Simulation summary

According to HSE12s, Li$_2$BaSiSTeSe$_2$ (#8) (remark: doubtful: it includes the strain energy of another functional's geometry) has an energy of mixing from Li2BaSiSSe3 and Li2BaSiSTe3 in the Cm structure of 6.641 meV/atom.